First-principles data

zinc-blende PbTe (space group F-43m, no. 216) / HSEsol / magnetization M 0.00 μ_B/atom
BaDyCuTe3(011) surface (space group Cmcm, no. 63) / DFT-r2SCAN / E_surf 0.37 J m-2
NiIr3 (space group I4/mmm, no. 139) / DFT-r2SCAN / modulus of elasticity in shear 176 GPa / Young's modulus 448 GPa
inverse spinel MgIn2O4 (space group Imma, no. 74) / DD-RSH-CAM with spin-orbit coupling / computed E_gap 4.22 eV